Computed values

compound, system, theory, remark, result
indium phosphide, "pair made of a P-on-In antisite defect and C at the P position, in the q = -1 charge state", r2SCAN, "such values missed their lab check, which had only other elements; one k-point can split like atoms by about 0.3 eV", initial-state P 2p binding-energy shift from the perfect crystal (one atom 0.9 Å from the defect's centre) 1.10 eV; initial-state In 3d binding-energy shift from the perfect crystal (mean over 3 atoms 2.8 Å from the defect's centre) 0.03 eV; initial-state P 2p binding-energy shift from the perfect crystal (mean over 3 atoms 3.2 Å from the defect's centre) -0.19 eV; initial-state P 2p binding-energy shift from the perfect crystal (mean over 6 atoms 4.2 Å from the defect's centre) -0.21 eV; initial-state In 3d binding-energy shift from the perfect crystal (mean over 6 atoms 4.4 Å from the defect's centre) -0.28 eV; initial-state P 2p binding-energy shift from the perfect crystal (mean over 2 atoms 4.9 Å from the defect's centre) -0.15 eV
gallium phosphide, "Y at the Ga position, in the q = 0 charge state", r2SCAN, "such values missed their lab check, which had only other elements; one k-point can split like atoms by about 0.3 eV", initial-state P 2p binding-energy shift from the perfect crystal (mean over 4 atoms 2.6 Å from the defect's centre) -0.62 eV; initial-state Ga 2p binding-energy shift from the perfect crystal (mean over 11 atoms 3.9 Å from the defect's centre) -0.02 eV; initial-state P 2p binding-energy shift from the perfect crystal (mean over 4 atoms 4.5 Å from the defect's centre) 0.05 eV; initial-state Ga 2p binding-energy shift from the perfect crystal (one atom 5.4 Å from the defect's centre) 0.03 eV